Calculated properties

DFT-HSE06 gives SrGaTaO5 (C2/c) a computed E_gap of 5.2 eV.

optB86b-vdW gives MgPb2SnTe4 (P2/m) a computed E_gap of 0.2 eV.

DFT (LDA) gives CsPS3 (Immm) a computed E_gap of 1.9 eV.

DFT-HSE06 gives BaPt3 (R-3m) (-1.5% uniaxial strain along [11-20]) a computed E_gap of 0.0 eV.

r²SCAN+SOC predicts that CsIn3Br4 (Cmmm) (on the lattice of TlIn3Br4) has a computed E_gap of 1.7 eV.

HISS+SOC gives RbHgAlF6 (P312) (on the lattice of RbHgGaF6) a computed E_gap of 6.1 eV.

DFT-HSE06 gives Sc2SiSe (P4/mmm) a computed E_gap of 0.0 eV.

sX-LDA predicts that LiTlCl2 (Cmcm) has a computed E_gap of 3.8 eV.